Simulation summary

With ωB97X-D3(BJ), we obtain for the transition state of the gas-phase ligand exchange Mo(CH2CHCH2)Cp(CO)2 + SiH2Cl2 → MoHCp(CO)2 + SiHCl2CH2CHCH2 (singlet path) a breaking molybdenum–carbon bond distance of 2.36 Å, a Mayer bond order for the Mo-C bond being cleaved of 0.86, a breaking silicon–hydrogen bond distance of 1.60 Å, a Mayer bond order for the Si-H bond being cleaved of 0.56, a r(Mo–H) for the bond being formed of 1.84 Å and a BO_Mayer(Mo–H) of the forming bond of 0.37.
With ωB97X-D3(BJ), we obtain for the reactant complex of the gas-phase ligand exchange MoCp2Cl2 + AlH3 → MoHCpCl2 + AlH2Cp (singlet) a r(Mo–C) of the scissile bond of 2.22 Å, a Mayer bond order of the Mo–C bond broken in the reaction of 2.69, a r(Al–H) of the scissile bond of 1.61 Å, a Mayer bond order of the Al–H bond broken in the reaction of 0.90, a distance between the Mo and H atoms that become bonded in the reaction of 3.71 Å and a molybdenum-hydrogen bond order from Mayer analysis for the bond that the reaction forms of 0.00.